Simulation summary

Within r2SCAN+rVV10, Y2SiAt2 (#166) is found to have an effective hole mass parallel to the ab plane of 0.51 m_0 and a mh* (∥ c) of 4.9 m_0.

MnTi3Sn2(PO4)6 (R3) was studied in r2SCAN+U, where its effective hole mass parallel to the ab plane equals 49 m_0 and its mh* (∥ c) equals 16 m_0.